crystal; symmetry; functional; remark; E_f [eV/atom]
TlGaBi2; P4/mmm; DFT (PBEsol); doubtful: it includes the strain energy of another functional's geometry; 0.1